First-principles data

r2SCAN+rVV10 run on Sc8C5 (space group C2/m), (11-1) surface plane finished: surface energy σ = 1.47 J/m2